crystal, space group, theory, result
TiMoGe4, Cmmm, r2SCAN, Ge–Ge nearest-neighbor distance 2.69 Å; nearest-neighbour Ti–Ge distance 2.71 Å; nearest-neighbour Mo–Ge distance 2.72 Å
Ca2Ir4InSn3, P-4m2, r2SCAN, nearest-neighbour Ir–Sn distance 2.59 Å; nearest-neighbour Ir–In distance 2.68 Å; nearest-neighbour Ca–Sn distance 3.34 Å
orthorhombic PdMnCuO4, Imma, r2SCAN+U, nearest-neighbour Mn–O distance 1.96 Å; nearest-neighbour Cu–O distance 1.99 Å; nearest-neighbour Pd–O distance 2.02 Å
tetragonal Ag4RhY5, P4/mmm, r2SCAN, nearest-neighbour Y–Rh distance 3.00 Å; nearest-neighbour Y–Ag distance 3.12 Å
FePt2, I4/mmm, r2SCAN, nearest-neighbour Fe–Pt distance 2.65 Å
K3LiU2Te6, C2/m, r2SCAN+rVV10, nearest-neighbour U–Te distance 3.07 Å; nearest-neighbour Li–Te distance 3.14 Å; nearest-neighbour K–Te distance 3.45 Å
monoclinic NaFe3P3O12, C2/c, r2SCAN+U, nearest-neighbour P–O distance 1.51 Å; nearest-neighbour Fe–O distance 1.92 Å; nearest-neighbour Na–O distance 2.30 Å
cubic Pt2Ag2O7, Fd-3m, r2SCAN, nearest-neighbour Pt–O distance 1.96 Å; nearest-neighbour Ag–O distance 2.18 Å
La3(TeO6)(BO3), P63, r2SCAN, nearest-neighbour B–O distance 1.37 Å; nearest-neighbour Te–O distance 1.91 Å; nearest-neighbour La–O distance 2.38 Å
monoclinic NpAgK2Cl8, P2/m, r2SCAN+rVV10, nearest-neighbour Ag–Cl distance 2.37 Å; nearest-neighbour Np–Cl distance 2.58 Å; nearest-neighbour K–Cl distance 3.02 Å
In5Bi6, Immm, r2SCAN+rVV10, Bi–Bi nearest-neighbor distance 3.06 Å; In–In nearest-neighbor distance 3.17 Å; nearest-neighbour In–Bi distance 3.21 Å
α-Gd2S3, -, r2SCAN, nearest-neighbour Gd–S distance 2.75 Å